Calculated properties

Within a mean-field microkinetic model on rev-vdW-DF2 (worse than guessing on published processes), three-step thermal ALD of CoSi2 with CoH(PF3)4, SiHCl3 and H2 pulses, in that order, on Si-terminated CoSi2(111) (doses: 10 Pa for 2 s then 100 Pa for 10 s then 100 Pa for 10 s, with 5 s purges) (remark: this model missed its lab check; growth from the precursor alone may be false; some by-products' volatility is assumed; no growth of CoSi2; that may be false, as this functional puts deposition too far uphill; not yet steady) is found to have a net per-cycle Co growth at 200 °C of 0.00 atoms/nm² and a net per-cycle Si growth at 200 °C of 0.00 atoms/nm².
Within a mean-field microkinetic model on optB88-vdW//rev-vdW-DF2 (worse than guessing on published processes), thermal ALD of Co on Co(0001) from Co(EtCp)2, then chd (doses: 10 Pa for 2 s then 100 Pa for 10 s, with 5 s purges, chd: 1,3-cyclohexadiene) (remark: this model missed its lab check; the model has no sink for the precursor's carbon, so any that stays limits growth; saturation is unsure, as dense layers rebuild the surface; no growth of Co, with solid C favoured; that may be false, as this functional puts deposition too far uphill) is found to have a net per-cycle Co growth at 100 °C of 0.052 atoms/nm², a net per-cycle Co growth at 200 °C of 0.12 atoms/nm², a net per-cycle Co growth at 300 °C of 0.00 atoms/nm² and a net per-cycle Co growth at 400 °C of 0.00 atoms/nm².